ScCo<sub>2</sub> contact to 4H-SiC (000-1); r2SCAN with HSE06 band edges (remark: this method failed its lab check); n-type SBH: 1.27 eV; p-type SBH: 1.86 eV
amorphous Zn<sub>0.9</sub>Y<sub>0.1</sub>O<sub>0.64</sub>N<sub>0.27</sub> in contact with GaN; r2SCAN with hybrid band edges (remark: a learned potential made the glass; this method failed a lab check: barrier for electrons); CBM of Zn<sub>0.9</sub>Y<sub>0.1</sub>O<sub>0.64</sub>N<sub>0.27</sub> relative to GaN: -0.863 eV
Au (001)/Zr-terminated CaZrO<sub>3</sub> (010) stack; r2SCAN+rVV10 with HSE06 band edges; n-type SBH: 2.85 eV
ScSi contact to Si (110), with Er segregation; r2SCAN with HSE06 band edges (remark: this method failed its lab check; 4f levels left out); n-type SBH: 0.46 eV; p-type SBH: 0.66 eV
ErGa<sub>3</sub> contact to InAlP<sub>2</sub> (110); r2SCAN with HSE06 band edges (remark: this method failed its lab check; 4f levels left out); n-type SBH: 0.98 eV; p-type SBH: 1.25 eV
NbAu<sub>2</sub> contact to AlGaN<sub>2</sub> (000-1); r2SCAN with HSE06 band edges (remark: this method failed its lab check); n-type SBH: 2.12 eV; p-type SBH: 2.06 eV
MgEr contact to c-BN (001); r2SCAN with HSE06 band edges (remark: this method failed its lab check; 4f levels left out); n-type SBH: 3.60 eV; p-type SBH: 2.18 eV
NbCr2 on GaN(10-10); r2SCAN with HSE06 band edges (remark: this method failed its lab check); n-type SBH: 0.67 eV; p-type SBH: 2.48 eV
ScIr<sub>2</sub> contact to Si (100); r2SCAN with HSE06 band edges (remark: this method failed its lab check); n-type SBH: 0.56 eV; p-type SBH: 0.56 eV
Cu contact to AlN (0001); r2SCAN with HSE06 band edges (remark: this method failed its lab check); n-type SBH: 2.54 eV; p-type SBH: 3.07 eV
orthorhombic TiGe<sub>2</sub> (010) contact to hexagonal BN (0001); r2SCAN+rVV10 with HSE06 band edges (remark: this method failed a lab check: a barrier's change between two metals on one substrate); n-type SBH: 3.20 eV; p-type SBH: 2.32 eV
AuPb<sub>2</sub> contact to 6H-SiC (000-1); r2SCAN with HSE06 band edges (remark: this method failed its lab check); n-type SBH: 1.71 eV; p-type SBH: 1.19 eV